At the DFT-HSE06 level, a Co_Zr center in m-zirconium oxide (charge -2, spin 3/2, about C1 symmetry, nucleus: O with 3 Zr at 2.10 to 2.22 Å and 1 Co at 2.25 Å, 2.25 Å from the atom with the most spin) shows an isotropic ¹⁷O hyperfine constant A_iso of -8.76 MHz, an anisotropic ¹⁷O hyperfine coupling constant b (A∥ = a + 2b) of -2.30 MHz, an e²qQ/h for ¹⁷O of -0.38 MHz, a quadrupolar asymmetry parameter η_Q of 0.88, an atomic spin population (Voronoi partitioning) of 0.029 electrons and a s-projected spin magnetization within the atom's PAW sphere of 0.003 electrons.
At the PBEsol on HSE06 geometries level, S on O's site next to a vacancy of O in α-quartz SiO2 (P3221) (charge +1, spin 1/2, about C1 symmetry, nucleus: O with 2 Si at 1.61 Å, 4.64 Å from the atom with the most spin) (remark: this charge is never the stable one) shows an isotropic ¹⁷O hyperfine constant A_iso of -15.3 MHz, an anisotropic ¹⁷O hyperfine coupling constant b (A∥ = a + 2b) of -1.46 MHz, an e²qQ/h for ¹⁷O of -5.10 MHz and an atomic spin population (Voronoi partitioning) of 0.012 electrons.
At the r2SCAN on HSE06 geometries level, a Ti_Hf center in polar orthorhombic hafnium dioxide (#29) (charge -2, spin 1, about C1 symmetry, nucleus: O with 3 Hf at 2.03 to 2.14 Å, 3.55 Å from the atom with the most spin) (remark: the electron may be partly the host's own; in a test radical the isotropic part was over 25% off the all-electron value) shows an isotropic ¹⁷O hyperfine constant A_iso of -3.38 MHz and an anisotropic ¹⁷O hyperfine coupling constant b (A∥ = a + 2b) of -0.71 MHz.
According to PBEsol on HSE06 geometries, the (Cu_i–C_O) defect complex in sapphire (aluminium oxide) (charge +1, spin 1, about C1 symmetry, nucleus: O with 4 Al at 1.84 to 2.03 Å, 2.58 Å from the atom with the most spin) has an isotropic ¹⁷O hyperfine constant A_iso of -14.6 MHz, an anisotropic ¹⁷O hyperfine coupling constant b (A∥ = a + 2b) of -4.74 MHz, an e²qQ/h for ¹⁷O of 2.31 MHz and an atomic spin population (Voronoi partitioning) of 0.059 electrons.
According to DFT-HSE06, the (N_O–F_O) defect complex in cubic yttrium(III) oxide (#206) (charge -1, spin 1/2, about C1 symmetry, nucleus: O with 4 Y at 2.21 to 2.29 Å, 2.25 Å from the atom with the most spin) (remark: this charge is never the stable one) has an isotropic ¹⁷O hyperfine constant A_iso of -14.4 MHz, an anisotropic ¹⁷O hyperfine coupling constant b (A∥ = a + 2b) of -3.64 MHz, an atomic spin population (Voronoi partitioning) of 0.068 electrons, a s-projected spin magnetization within the atom's PAW sphere of 0.002 electrons and a N_p↑ − N_p↓ in the atom's PAW sphere of 0.014 electrons.
At the PBEsol on HSE06 geometries level, the (Zn_In–Hf_In) defect complex in bixbyite indium sesquioxide (charge +1, spin 1/2, on the In site with 6 O at a mean 2.19 Å and the In site with 6 O at a mean 2.19 Å, about C1 symmetry, nucleus: O with 1 Zn at 2.06 Å and 3 In at 2.24 to 2.34 Å, 2.6 Å from the atom with the most spin) (remark: a lower, rearranged state exists) shows an isotropic ¹⁷O hyperfine constant A_iso of -26.2 MHz, an anisotropic ¹⁷O hyperfine coupling constant b (A∥ = a + 2b) of -42.9 MHz, an e²qQ/h for ¹⁷O of -5.18 MHz and an atomic spin population (Voronoi partitioning) of 0.281 electrons.
At the DFT-HSE06 level, the (Zr_Ga–Fe_Ga) defect complex in β-gallia (charge +1, spin 5/2, on the Ga site with 6 O at a mean 2.00 Å and the Ga site with 6 O at a mean 2.00 Å, about C1 symmetry, nucleus: O with 1 Ga at 1.85 Å, 1 Fe at 2.01 Å and 1 Zr at 2.01 Å, 2.01 Å from the atom with the most spin) shows an isotropic ¹⁷O hyperfine constant A_iso of -12.0 MHz, an anisotropic ¹⁷O hyperfine coupling constant b (A∥ = a + 2b) of -2.16 MHz, an e²qQ/h for ¹⁷O of -3.75 MHz, a quadrupolar asymmetry parameter η_Q of 0.45, an atomic spin population (Voronoi partitioning) of 0.102 electrons and a s-projected spin magnetization within the atom's PAW sphere of 0.007 electrons.
At the DD-PBE0 on HSE06 geometries level, a Rh_Mg center in rock-salt magnesia (charge +2, spin 1/2, about D4h symmetry, nucleus: O with 1 Rh at 1.99 Å and 5 Mg at 2.15 to 2.29 Å, 1.99 Å from the atom with the most spin, mean of 4 alike) shows an isotropic ¹⁷O hyperfine constant A_iso of -5.95 MHz, an anisotropic ¹⁷O hyperfine coupling constant b (A∥ = a + 2b) of -11.8 MHz, an e²qQ/h for ¹⁷O of -5.45 MHz and an atomic spin population (Voronoi partitioning) of 0.060 electrons.